crystal; space group; case; theory; surface energy σ [J/m^2]
ScPd6Sn; P4/mmm; (001) surface; r2SCAN meta-GGA; 1.7
Li3BiZn2O6 (011) surface; Fddd, #70; -; r2SCAN+rVV10; 0.9
Sc17Ti4Ta4C21 (10-2) surface; P-1, #2; -; r2SCAN meta-GGA; 1.9
CdBe4Te5 (312) surface; I-4, #82; -; r2SCAN+rVV10; 0.5
Ba2PtGe3 (10-10) surface; P-62m, #189; -; r2SCAN+rVV10; 0.6
Ba5Pt2Ga2O5 (110) surface; P4/nmm, #129; -; r2SCAN meta-GGA; 0.6
TaNiPd (110) surface; P4/nmm, #129; spin-unpolarized; r2SCAN meta-GGA; 2.1
MnRhGe (201) surface; Pnma, #62; -; r2SCAN meta-GGA; 1.5